First-principles data

LaBiO<sub>3</sub> (space group R3c, rhombohedral) by r2SCAN meta-GGA -> elastic constant (C11) 100 GPa, elastic constant (C12) 69.0 GPa, elastic constant (C13) 19.4 GPa, elastic constant (C33) 48.0 GPa, elastic constant (C44) 18.9 GPa, elastic constant (C14) 5.5 GPa
NiPtSe4 (space group P2/m) by r2SCAN+rVV10 -> elastic constant (C46) 13.8 GPa
Mg<sub>2</sub>Ga<sub>3</sub>Al<sub>2</sub> (space group P-1, triclinic) by r2SCAN meta-GGA -> elastic constant (C24) -8.4 GPa, elastic constant (C25) -0.2 GPa, elastic constant (C26) 1.8 GPa, elastic constant (C34) 9.5 GPa, elastic constant (C35) -0.8 GPa, elastic constant (C36) -1.0 GPa
Ca<sub>2</sub>Au<sub>2</sub>In (space group P4/mbm, tetragonal) by r2SCAN meta-GGA -> elastic constant (C11) 75.0 GPa, elastic constant (C12) 52.1 GPa, elastic constant (C13) 47.5 GPa, elastic constant (C33) 66.6 GPa, elastic constant (C44) 29.5 GPa, elastic constant (C66) 25.1 GPa
C7H10FN3O3S (space group P-1) by r2SCAN+rVV10 -> elastic constant (C11) 26.3 GPa, elastic constant (C12) 21.4 GPa, elastic constant (C13) 6.2 GPa, elastic constant (C22) 38.4 GPa, elastic constant (C23) 7.6 GPa, elastic constant (C33) 19.9 GPa
Mg<sub>6</sub>RuO<sub>8</sub> (space group Fm-3m, cubic) by r2SCAN meta-GGA -> elastic constant (C11) 265 GPa, elastic constant (C12) 85.5 GPa, elastic constant (C44) 108 GPa
Sc<sub>5</sub>TaN<sub>6</sub> (space group C2/m, monoclinic) by r2SCAN meta-GGA -> elastic constant (C11) 478 GPa, elastic constant (C12) 113 GPa, elastic constant (C13) 114 GPa, elastic constant (C22) 480 GPa, elastic constant (C23) 114 GPa, elastic constant (C33) 477 GPa
CaCrCuAs2 (space group I-4m2) by r2SCAN meta-GGA -> elastic constant (C11) 117 GPa, elastic constant (C12) 41.8 GPa, elastic constant (C13) 47.8 GPa, elastic constant (C33) 72.7 GPa, elastic constant (C44) 5.2 GPa, elastic constant (C66) 28.5 GPa
LaCu6Al6 (space group Immm) by r2SCAN meta-GGA -> elastic constant (C44) 63.4 GPa, elastic constant (C55) 79.4 GPa, elastic constant (C66) 75.3 GPa
Ti<sub>2</sub>Ir<sub>2</sub>In (space group P4/mbm, tetragonal) by r2SCAN meta-GGA -> elastic constant (C11) 265 GPa, elastic constant (C12) 161 GPa, elastic constant (C13) 121 GPa, elastic constant (C33) 338 GPa, elastic constant (C44) 55.0 GPa, elastic constant (C66) 65.9 GPa
TiNbMoCo (space group F-43m) by r2SCAN meta-GGA -> elastic constant (C11) 335 GPa, elastic constant (C12) 112 GPa, elastic constant (C44) 76.8 GPa
Zr<sub>2</sub>Au<sub>6</sub>Al (space group C2/m, monoclinic) by r2SCAN meta-GGA -> elastic constant (C11) 257 GPa, elastic constant (C12) 94.7 GPa, elastic constant (C13) 129 GPa, elastic constant (C22) 230 GPa, elastic constant (C23) 92.8 GPa, elastic constant (C33) 260 GPa
La<sub>3</sub>Ir<sub>2</sub>In<sub>3</sub> (space group P-62m, hexagonal) by r2SCAN meta-GGA -> elastic constant (C11) 100 GPa, elastic constant (C12) 66.2 GPa, elastic constant (C13) 62.5 GPa, elastic constant (C33) 98.1 GPa, elastic constant (C44) 36.3 GPa
ScRhGa<sub>2</sub> (space group Cmcm, orthorhombic) by r2SCAN meta-GGA -> elastic constant (C44) 58.8 GPa, elastic constant (C55) 75.8 GPa, elastic constant (C66) 6.3 GPa
HfNi4Al (space group F-43m) by r2SCAN meta-GGA -> elastic constant (C11) 277 GPa, elastic constant (C12) 156 GPa, elastic constant (C44) 97.8 GPa
C12H6N2O2S2 (space group P21/c) by r2SCAN+rVV10 -> elastic constant (C44) 11.4 GPa, elastic constant (C55) 17.4 GPa, elastic constant (C66) 10.0 GPa, elastic constant (C15) -8.1 GPa, elastic constant (C25) 3.8 GPa, elastic constant (C35) -19.2 GPa